First-principles data

DFT-r2SCAN run on amorphous In-Zn oxide (In:Zn = 1:2), O atom (bonded to 1 In and 3 Zn; 3.70 Å from the defect) at interstitial H (charge +1; as a hydroxyl; nearest metals Zn at 2.2 Å, In at 2.5 Å, In at 2.7 Å, Zn at 2.8 Å and Zn at 2.9 Å) (remark: such values missed their lab check; a learned potential made the glass) finished: ¹⁷O C_Q = 3.60 MHz, electric field gradient asymmetry parameter = 0.69
LAK on r2SCAN geometries run on amorphous GaZnO_x (Ga/Zn = 2/1), O atom (bonded to 2 Ga and 1 Zn at 1.81 to 2.01 Å), defect-free quenched configuration #3 (remark: such values missed their lab check; a learned potential made the glass) finished: ¹⁷O C_Q = 5.27 MHz
HSE06 on r2SCAN geometries run on amorphous InGaO_x (In/Ga = 1/2), O atom (bonded to 1 In and 2 Ga; 2.58 Å from the defect) at an O vacancy (charge +2; the missing O was bonded to 2 Ga; nearest metals Ga at 2.2 Å, Ga at 2.7 Å, Ga at 2.9 Å, In at 3.4 Å and In at 3.5 Å) (remark: such values missed their lab check; a learned potential made the glass) finished: ¹⁷O C_Q = 5.60 MHz
r2SCAN with semicore states run on amorphous GaZnO_x (Ga/Zn = 1/1), O atom (bonded to 2 Ga and 1 Zn at 1.81 to 1.96 Å), defect-free quenched configuration #5 (remark: such values missed their lab check; a learned potential made the glass) finished: ¹⁷O C_Q = 4.82 MHz
LAK on r2SCAN geometries run on amorphous multicomponent oxide with In, Ga and Zn cations in a mole ratio of 1:4:1, O atom (bonded to 1 In, 1 Ga and 1 Zn; 2.82 Å from the defect) at an O vacancy holding one H (charge +1; as H on metal; the missing O was bonded to 1 In and 2 Ga; nearest metals Ga at 2.1 Å, In at 2.5 Å, Ga at 2.6 Å, Ga at 3.2 Å and Ga at 3.4 Å) (remark: such values missed their lab check; a learned potential made the glass) finished: ¹⁷O C_Q = 5.99 MHz
LAK on r2SCAN geometries run on amorphous GaZnO_x (Ga/Zn = 5/1), O atom (neighbours Ga at 1.81 Å (which has 4 O), Ga at 1.89 Å (5 O), Ga at 1.96 Å (5 O); 2.74 Å from the defect) at an O vacancy holding one H (charge +1; as H on metal; the missing O was bonded to 3 Ga; nearest metals Ga at 1.9 Å, Ga at 2.0 Å, Ga at 2.1 Å, Ga at 3.0 Å and Ga at 3.5 Å) (remark: such values missed their lab check; a learned potential made the glass) finished: ¹⁷O C_Q = 4.05 MHz, electric field gradient asymmetry parameter = 0.30
LAK on r2SCAN geometries run on amorphous In-Ga-Zn oxide (In:Ga:Zn = 3:2:1), O atom (bonded to 3 Ga; 3.56 Å from the defect) at an O vacancy (charge 0; the missing O was bonded to 3 In; nearest metals In at 1.7 Å, In at 2.0 Å, In at 2.3 Å, Ga at 3.0 Å and Ga at 3.5 Å) (remark: such values missed their lab check; a learned potential made the glass) finished: ¹⁷O C_Q = 5.16 MHz
LAK on r2SCAN geometries run on amorphous GaZnO_x (Ga/Zn = 1/5), O atom (bonded to 1 Ga and 2 Zn at 1.84 to 1.96 Å) (the higher in coupling of 2 such), defect-free quenched configuration #4 (remark: such values missed their lab check; a learned potential made the glass) finished: ¹⁷O C_Q = 5.29 MHz
LAK on r2SCAN geometries run on amorphous InZnO_x (In/Zn = 5/1), O atom (bonded to 3 In and 1 Zn; 2.52 Å from the defect) at an O vacancy (charge 0; the missing O was bonded to 3 In; nearest metals In at 1.8 Å, In at 1.9 Å, In at 2.2 Å, Zn at 3.4 Å and Zn at 3.5 Å) (remark: such values missed their lab check; a learned potential made the glass; it may ionize in a larger cell; includes a lasting rearrangement of the glass) finished: ¹⁷O C_Q = -2.21 MHz
LAK on r2SCAN geometries run on amorphous In-Ga-Zn oxide (In:Ga:Zn = 2:1:1), O atom (bonded to 1 Ga and 2 Zn; 3.14 Å from the defect) at interstitial H (charge +1; as a hydroxyl; nearest metals Ga at 2.4 Å, Ga at 2.6 Å, Ga at 2.8 Å, In at 3.1 Å and Zn at 3.1 Å) (remark: such values missed their lab check; a learned potential made the glass) finished: ¹⁷O C_Q = 4.84 MHz
LAK on r2SCAN geometries run on amorphous GaZnO_x (Ga/Zn = 1/2), O atom (bonded to 1 Ga and 3 Zn; 3.82 Å from the defect) at an O vacancy (charge +2; the missing O was bonded to 1 Ga and 3 Zn; nearest metals Zn at 2.1 Å, Zn at 2.3 Å, Zn at 2.5 Å, Ga at 3.1 Å and Zn at 3.3 Å) (remark: such values missed their lab check; a learned potential made the glass; includes a lasting rearrangement of the glass) finished: ¹⁷O C_Q = 1.40 MHz
DFT-r2SCAN run on amorphous In-Zn oxide (In:Zn = 2:1), O atom (bonded to 4 In; 3.41 Å from the defect) at an O vacancy holding two H (charge 0; as two H on metals; the missing O was bonded to 1 In and 2 Zn; nearest metals Zn at 2.0 Å, In at 2.1 Å, Zn at 2.3 Å, In at 3.4 Å and In at 3.4 Å) (remark: such values missed their lab check; a learned potential made the glass; the sign means little, as η is near 1) finished: ¹⁷O C_Q = -2.51 MHz, electric field gradient asymmetry parameter = 0.97
HSE06 on r2SCAN geometries run on amorphous InGaO_x (In/Ga = 3/1), O atom (bonded to 3 In and 1 Ga; 3.46 Å from the defect) at interstitial H (charge -1; as H on metal; nearest metals In at 1.9 Å, In at 1.9 Å, In at 2.4 Å, In at 3.1 Å and In at 3.2 Å) (remark: such values missed their lab check; a learned potential made the glass; usually not the lowest form at this charge; the sign means little, as η is near 1) finished: ¹⁷O C_Q = -1.07 MHz
LAK on r2SCAN geometries run on amorphous multicomponent oxide with In, Ga and Zn cations in a mole ratio of 5:1:6, O atom (bonded to 3 In and 1 Zn at 2.00 to 2.21 Å), defect-free quenched configuration #5 (remark: such values missed their lab check; a learned potential made the glass) finished: ¹⁷O C_Q = -2.42 MHz
HSE06 on r2SCAN geometries run on amorphous InGaO_x (In/Ga = 1/5), O atom (bonded to 3 Ga; 3.70 Å from the defect) at interstitial H (charge -1; as H on metal; nearest metals Ga at 1.5 Å, In at 2.2 Å, Ga at 2.7 Å, Ga at 3.1 Å and Ga at 3.2 Å) (remark: such values missed their lab check; a learned potential made the glass; usually not the lowest form at this charge) finished: ¹⁷O C_Q = 5.71 MHz
LAK on r2SCAN geometries run on amorphous multicomponent oxide with In, Ga and Zn cations in a mole ratio of 2:1:3, O atom (bonded to 2 In and 2 Zn at 1.96 to 2.20 Å), defect-free quenched configuration #5 (remark: such values missed their lab check; a learned potential made the glass) finished: ¹⁷O C_Q = -2.28 MHz
HSE06 on r2SCAN geometries run on amorphous In-Ga-Zn oxide (In:Ga:Zn = 1:2:1), O atom (bonded to 1 In, 1 Ga and 1 Zn; 3.35 Å from the defect) at interstitial H (charge -1; as a hydroxyl; nearest metals Ga at 2.4 Å, Zn at 2.6 Å, In at 3.0 Å, Ga at 3.1 Å and Ga at 3.5 Å) (remark: such values missed their lab check; a learned potential made the glass; it may ionize in a larger cell; metals trap two of the electrons, and in HSE06 such forms are almost never as stable as charge +1) finished: ¹⁷O C_Q = 3.85 MHz
HSE06 on r2SCAN geometries run on amorphous multicomponent oxide with In, Ga and Zn cations in a mole ratio of 2:3:1, O atom (bonded to 2 In, 1 Ga and 1 Zn; 3.58 Å from the defect) at interstitial H (charge +1; as a hydroxyl; nearest metals Ga at 2.5 Å, Zn at 2.6 Å, Zn at 2.8 Å, In at 2.9 Å and In at 2.9 Å) (remark: such values missed their lab check; a learned potential made the glass) finished: ¹⁷O C_Q = -2.37 MHz
r2SCAN with semicore states run on amorphous In-Ga-Zn oxide (In:Ga:Zn = 1:1:4), O atom (bonded to 1 In and 2 Zn at 1.92 to 2.13 Å), defect-free, quenched sample 6 (remark: such values missed their lab check; a learned potential made the glass) finished: ¹⁷O C_Q = 4.28 MHz
LAK on r2SCAN geometries run on amorphous multicomponent oxide with In, Ga and Zn cations in a mole ratio of 1:3:6, O atom (bonded to 2 Ga and 2 Zn; 3.50 Å from the defect) at an O vacancy with one H 2.9 Å away (charge -1; as H on metal; the missing O was bonded to 1 Ga and 3 Zn; the metals nearest to the vacant site are Zn at 1.7 Å, Ga at 1.7 Å, Zn at 1.7 Å, Zn at 2.6 Å and Zn at 2.9 Å) (remark: such values missed their lab check; a learned potential made the glass; metals trap two of the electrons, and in HSE06 such forms are almost never as stable as charge +1) finished: ¹⁷O C_Q = 1.77 MHz
DFT-r2SCAN run on amorphous InGaO_x (In/Ga = 2/1), O atom (bonded to 1 In and 2 Ga; to 2 In and 2 Ga without the defect; 2.90 Å from the defect) at an O vacancy (charge +2; the missing O was bonded to 2 In and 1 Ga; nearest metals In at 2.2 Å, In at 2.2 Å, Ga at 2.9 Å, In at 3.1 Å and Ga at 3.2 Å) (remark: such values missed their lab check; a learned potential made the glass; the sign means little, as η is near 1) finished: ¹⁷O C_Q = 5.17 MHz, electric field gradient asymmetry parameter = 0.91
DFT-r2SCAN run on amorphous multicomponent oxide with In, Ga and Zn cations in a mole ratio of 3:1:1, O atom (bonded to 2 Ga and 1 Zn; 2.88 Å from the defect) at an O vacancy holding one H (charge -1; as H on metal; the missing O was bonded to 2 In and 2 Zn; nearest metals Zn at 1.7 Å, Zn at 1.9 Å, In at 2.4 Å, Zn at 2.5 Å and Ga at 3.2 Å) (remark: such values missed their lab check; a learned potential made the glass; it may ionize in a larger cell; metals trap two of the electrons, and in HSE06 such forms are almost never as stable as charge +1; includes a lasting rearrangement of the glass) finished: ¹⁷O C_Q = 4.43 MHz, electric field gradient asymmetry parameter = 0.67
r2SCAN with semicore states run on amorphous InGaZnO₄ quenched at 3 K/ps, O atom (bonded to 2 In and 1 Ga at 1.81 to 2.20 Å), defect-free quenched configuration #6 (remark: such values missed their lab check; a learned potential made the glass) finished: ¹⁷O C_Q = 5.47 MHz
DFT-r2SCAN run on amorphous InGaO_x (In/Ga = 1/1), O atom (bonded to 1 In and 2 Ga; 3.04 Å from the defect) at an O vacancy (charge 0; the missing O was bonded to 3 Ga; nearest metals Ga at 1.4 Å, Ga at 1.9 Å, Ga at 2.3 Å, In at 3.4 Å and Ga at 3.7 Å) (remark: such values missed their lab check; a learned potential made the glass) finished: ¹⁷O C_Q = 5.01 MHz, electric field gradient asymmetry parameter = 0.64
LAK on r2SCAN geometries run on amorphous In-Zn oxide (In:Zn = 1:1), O atom (bonded to 2 In and 2 Zn; 3.47 Å from the defect) at interstitial H (charge -1; as a hydroxyl; nearest metals Zn at 2.5 Å, Zn at 2.6 Å, Zn at 2.7 Å, In at 2.9 Å and Zn at 3.2 Å) (remark: such values missed their lab check; a learned potential made the glass; it may ionize in a larger cell; metals trap two of the electrons, and in HSE06 such forms are almost never as stable as charge +1) finished: ¹⁷O C_Q = -1.59 MHz
LAK on r2SCAN geometries run on amorphous In2O3, O atom (bonded to 4 In at 2.05 to 2.28 Å), defect-free, quenched sample 5 (remark: such values missed their lab check; a learned potential made the glass) finished: ¹⁷O C_Q = 2.36 MHz
LAK on r2SCAN geometries run on amorphous In-Ga-Zn oxide (In:Ga:Zn = 10:1:1), O atom (bonded to 2 In, 1 Ga and 1 Zn; 2.75 Å from the defect) at an O vacancy holding one H (charge -1; as H on metal; the missing O was bonded to 2 In and 1 Ga; nearest metals In at 1.6 Å, In at 2.1 Å, Ga at 2.4 Å, Zn at 3.6 Å and In at 3.9 Å) (remark: such values missed their lab check; a learned potential made the glass; it may ionize in a larger cell; metals trap two of the electrons, and in HSE06 such forms are almost never as stable as charge +1) finished: ¹⁷O C_Q = 2.09 MHz
DFT-r2SCAN run on amorphous multicomponent oxide with In, Ga and Zn cations in a mole ratio of 3:1:2, O atom (bonded to 3 In and 1 Ga; to 2 In and 1 Ga without the defect; 2.28 Å from the defect) at interstitial H (charge -1; as H on metal; nearest metals Ga at 1.7 Å, In at 1.9 Å, In at 2.3 Å, Zn at 3.2 Å and Ga at 3.5 Å) (remark: such values missed their lab check; a learned potential made the glass; usually not the lowest form at this charge) finished: ¹⁷O C_Q = 2.63 MHz, electric field gradient asymmetry parameter = 0.57